Simulation summary

formula; case; functional; remark; minimum bond length from adsorbed-species carbon to surface boron [Å]; minimum bond length from adsorbed-species oxygen to surface boron [Å]; r_max(Ru–C), adsorbate-internal bonds [Å]; r_max(C–O), adsorbate-internal bonds [Å]; r_max(Ru–O), adsorbate-internal bonds [Å]; longest intra-adsorbate C-C bond length [Å]
Ru(hfac)2(CO)2 adsorbed on Ru(0001) precovered with 23.9 B per nm²; 1.59 nm² cell, hfac: hexafluoroacetylacetonate; rev-vdW-DF2; the search may have missed a lower arrangement of the layer; 1.60; 1.44; 1.91; 1.33; 2.14; 1.54